Simulation summary

formula	space group	system	method	density of states N(E) averaged over approximately EF ± 0.2 eV [states/eV per atom]	strain-induced change in total energy [meV per atom]	σ_uniaxial (tensile > 0) [GPa]
Mg2Ag3Cd3	P-6m2	-1.6% uniaxial strain along [1-100]	DFT-PBEsol	0.297	1.622	-1.588